We ran GGA-PBE on AuCl2CsI [Fmmm] and found that its volume is 37.8 Å³ per atom.